formula, space group, functional, result
Ba6Sn7S20, C2/c, r²SCAN+rVV10, hole effective mass at 17° from [10−1] 1.4 m_0; m_h* along b 4.2 m_0; hole effective mass at 13° from [101] 4.8 m_0
CdMn2Br6, C2/m, r²SCAN+U+rVV10, m_h* along b 0.65 m_0; hole eff. mass (a direction) 24 m_0
PmCl2F, R3m, r²SCAN+rVV10, hole effective mass m_h* in the (001) plane 3.1 m_0; c-axis hole effective mass 0.61 m_0
Ca2AgUS5, Cmc2_1, DFT (r2SCAN), c-axis hole effective mass 1.6 m_0; hole eff. mass (a direction) 4.9 m_0